PtSn$_{4}$ (space group Ccce) (r2SCAN-optimized geometry with lattice parameters c < a < b) was studied in LAK + Boltzmann transport with a constant mean free path (remark: not checked against measurements), where its transverse orbital magnetoresistance Δρ/ρ (averaged over three axes, with field times mean free path at 100 T nm) equals 5.3 %, its transverse orbital magnetoresistance Δρ/ρ (averaged over three axes, with field times mean free path at 1000 T nm) equals 140 %, its longitudinal orbital magnetoresistance Δρ/ρ (averaged over three axes, with field times mean free path at 100 T nm) equals 1.7 % and its longitudinal orbital magnetoresistance Δρ/ρ (averaged over three axes, with field times mean free path at 1000 T nm) equals 23 %.

Within PBEsol + non-self-consistent spin-orbit coupling on rescaled r2SCAN geometries, a free-standing 0.85 nm thick (110) film of IrAl (space group Pm-3m) (4 atomic layers, 300 K, current along [1-10]) (remark: not checked against measurements) is found to have a ballistic conductance per width of 4.79 G₀/nm, a ballistic conductance per cross-sectional area of 0.439 ×10¹⁵ S/m², a ratio to the bulk's ballistic conductance per area of 1.43 and a ratio to the bulk's conductivity (at the same constant relaxation time) of 1.13.

Within r2SCAN+rVV10, a C atom (in C2H6NSi; bonded to 3 H and N; one of 2 alike) of reacted SiH3(NMe2) (split into C2H6NSi (on Ru) and 3 × H (on Ru)) on bare Ru(0001) (coverage 0.99 per nm²) (remark: other products may be lower) is found to have a shortest bond length C-H of 1.09 Å, a longest bond length C-H of 1.10 Å, a bond length C-N of 1.45 Å and a height above the adsorbate-free surface's top heavy atom of 4.1 Å.

Within rev-vdW-DF2 on r2SCAN+rVV10 geometries, the reaction Ti-O + H2O → Ti-OH + H-O of one molecule with one Ti-O bond in vitreous SrTiO$_{3}$ (for one 1.76 Å Ti–O bond chosen for a low-energy transition state, attacked Ti bonded to 5 O, leaving O bonded to 1 Ti and 2 Sr at 96° and 141° to that bond) (remark: barely checked against measurements; a learned potential made the glass; other bonds change too; probably about 0.2 eV too low, to judge by coupled cluster on molecules; the search is unsure in glasses with a metal; the attacked bond doesn't fully break) is found to have a transition-state energy (relative to the free gas and the empty glass) of -0.29 eV.

Within r2SCAN+rVV10, the reaction O-H* + B2H6 → O-BH2* + BH3* + H2 (with further changes of bonds) on amorphous Si$_{2}$N$_{2}$O functionalized with NH$_{2}$ at 1.7/nm², OH at 3.4/nm² and NH at 3.4/nm² (1.18 nm² supercell) (remark: this method missed its lab check on barriers; a lower path may exist; its edge-sharing tetrahedra may be unusually reactive; one patch of a glass that a learned potential made; other bonds change too; the slab has a lower form) is found to have an activation barrier (from the adsorbed state) of 0.84 eV and a transition-state energy (relative to the separated reactants) of 0.46 eV.

tetragonal P42/nmc Hf$_{0.5}$Zr$_{0.5}$O$_{2}$ co-doped with La on 6.25% of cation sites and F on 3.12% of anion sites (unstressed, disorder represented by a single Hf$_{15}$Zr$_{15}$La$_{2}$O$_{62}$F$_{2}$ quasirandom cell) was studied in DFT-r2SCAN (remark: not checked against measurements; the tetragonal cell is distorted, and is tetragonal only on average), where its mean optical permittivity equals 4.77.

Ge-Ge bond oxidation by aqueous peracetic acid (Ge cluster model GeH$_{2}$F-GeH$_{3}$) (explicit solvation by 3 extra waters, 1 molar etchant, oxidation in more than one elementary step) was studied in LC-ωPBE-D3(BJ)/SMD//B3LYP-D4 (remark: this method missed its lab check; ωB97M-V's barriers for Ge and SiGe are far above those from measured etch rates), where its Gibbs energy barrier at 25 °C (largest rise from the reactants or any minimum reached first) equals 147.5 kJ/mol and its log10 of the Eyring rate per bond in s⁻¹ (25 °C, 1 mol/L of etchant) equals -13.0.

Within scalar-relativistic r2SCAN, the chlorine–tungsten neutral-atom pair in isolation (lowest electronic state found, interaction energy divided by the bare nuclear Coulomb repulsion) (remark: not checked against measurements) is found to have a screening function (0.7 Å apart) of 0.0214, a screening function (0.8 Å apart) of 0.0150 and a screening function (0.9 Å apart) of 0.0104.

The point defect $\mathrm{Co_{Si}}$ in diamond cubic Si (space group Fd$\bar{3}$m) (charge -1, spin 1, about Cs symmetry, nucleus: Si with 4 Si at 2.34 to 2.36 Å, 5.93 Å from the atom with the most spin) was studied in PBEsol on HSE06 geometries (remark: the isotropic part lacks core polarization), where its isotropic ²⁹Si hyperfine coupling a equals -13.5 MHz and its axial ²⁹Si hyperfine coupling b (A∥ = a + 2b) equals -1.47 MHz.

gaseous GaMe2(StBu) (name: (tert-butanethiolato)dimethylgallium) was studied in ωB97X-D3(BJ), where its zero-point energy equals 5.358 eV.

Y-doped polar orthorhombic ZrO$_{2}$ (Pca2₁) with Y on 6.25% of cation sites and charge-compensating vacancies on 1.56% of O sites ((001) film, equibiaxial strain 0%, one SQS realization, cell contents Zr$_{30}$Y$_{2}$O$_{63}$) was studied in DFT-r2SCAN (remark: not checked against measurements), where its mean static permittivity (at fixed strain) equals 26.0, its static permittivity normal to the film (at fixed strain) equals 28.9, its mean optical permittivity equals 4.94, its static permittivity along the long axis a (at fixed strain) equals 21.7, its static permittivity along b (at fixed strain) equals 27.4 and its static permittivity along the polar axis c (at fixed strain) equals 28.9.

Within HISS, a Si dangling bond (backed by two Si and one O) with added OH near the interface of La-doped HfO2/SiO2 on Si(001) (0.4 Å from the bottom SiO$_{2}$/Si(001) interface (interface 4), on the Si side) (remark: one site in one model; shallow levels aren't counted; a lower structure may be missing) is found to have a stable charge across the gap of Si of 0.00 e.